Calculations on C incorporated on the O sublattice (CO) in GaZnON [Pca2₁, orthorhombic] with DFT-HSE06 yield a transition level above valence band (+3/+2) of 0.72 eV, a transition level below conduction band (+3/+2) of 1.96 eV, a transition level above valence band (+2/+1) of 0.78 eV, a transition level below conduction band (+2/+1) of 1.89 eV, a transition level above valence band (+1/0) of 0.80 eV and a transition level below conduction band (+1/0) of 1.88 eV.